| Crystal | Symmetry | System | Functional | Remark | Formation energy per atom [eV/atom] | measured |
|---|---|---|---|---|---|---|
| AgIn4AuSn4 | C2 | - | LAK | doubtful: it includes the strain energy of another functional's geometry | 0.15 | - |
| hexagonal Mo3C2 | P63/mmc | - | LAK | doubtful: it includes the strain energy of another functional's geometry | 0.15 | Mo3C2 (phase not stated): formation enthalpy -64 kJ/mol |
| GeBiSbSe4 | I-4m2 | - | PW91 | - | -0.21 | - |
| rhombohedral CuMgSe2 | R3m | - | PBE+SOC | doubtful: it includes the strain energy of another functional's geometry | -0.55 | - |
| tetragonal Al2Cd | I4/mmm | - | PBE | - | 0.11 | - |
| tetragonal PtInSn | P-4m2 | - | PBEsol | - | -0.50 | - |
| orthorhombic TaSi3C2Ge2 | Cmm2 | - | AM05 | doubtful: it includes the strain energy of another functional's geometry | 0.33 | - |
| hexagonal PdPt5 | P-6m2 | - | LDA | - | 0.05 | - |
| rhombohedral Sn2GeSi | R3m | - | PET-OMAD-S (machine-learned potential) | - | 0.07 | - |
| SnSSe | P3m1 | P3m1 order with 40% unlike pairs | r2SCAN+D3(BJ) | - | -0.50 | - |
| Ge2TeSe | P4/mmm | - | PET-MAD-S 1.6 (machine-learned potential) | doubtful: it includes the strain energy of another functional's geometry | -0.05 | - |
| SrMgCuBi2 | P3m1 | - | LAK | - | -0.29 | - |